Calculations on AgAuGa2Te8 (P-1) with PET-MAD-S 1.6 (machine-learned potential) (remark: without LO-TO splitting) yield a highest optical phonon frequency at Γ of 166 cm-1.
Calculations on Mo2W6Cr3 (No. 12) with PET-OMat-S (machine-learned potential) (remark: without LO-TO splitting) yield a highest optical phonon frequency at Γ of 253 cm-1.
With PET-OMat-S (machine-learned potential), we obtain for CuLi7 (No. 12) (remark: without LO-TO splitting) a highest optical phonon frequency at Γ of 365 cm-1.
Calculations on Ni9ZnSn2 (P4/mmm) with SevenNet-0 (machine-learned potential) (remark: without LO-TO splitting) yield a highest optical phonon frequency at Γ of 244 cm-1.
With MACE-MPA-0 (machine-learned potential), we obtain for Mn4ZnSe2Te3 (No. 119) (remark: without LO-TO splitting) a highest optical phonon frequency at Γ of 197 cm-1.
Calculations on Al3TiHf4 (No. 69) with SevenNet-l3i5 (machine-learned potential) (remark: without LO-TO splitting) yield a highest optical phonon frequency at Γ of 294 cm-1.
Calculations on NbAu3Zn2 (P4/mmm) with PET-OMat-S (machine-learned potential) (remark: without LO-TO splitting) yield a highest optical phonon frequency at Γ of 178 cm-1.
Calculations on In2YAs3 (No. 139) with SevenNet-l3i5 (machine-learned potential) (remark: without LO-TO splitting) yield a highest optical phonon frequency at Γ of 162 cm-1.
With SevenNet-l3i5 (machine-learned potential), we obtain for Zr3GeO (No. 63) (remark: without LO-TO splitting) a highest optical phonon frequency at Γ of 469 cm-1.
Calculations on a sheet of ZrHfS2Te2 (uniaxially strained in-plane by +1.5%, normal to a shortest lattice vector) with DFT-PBEsol (remark: without LO-TO splitting) yield a highest optical phonon frequency at Γ of 303 cm-1.
With PET-OMat-S (machine-learned potential), we obtain for PbSn4Se5 (I4/m) (remark: without LO-TO splitting) a highest optical phonon frequency at Γ of 124 cm-1.
Calculations on Pt8Mg (No. 139) with MACE-MPA-0 (machine-learned potential) (remark: without LO-TO splitting) yield a highest optical phonon frequency at Γ of 275 cm-1.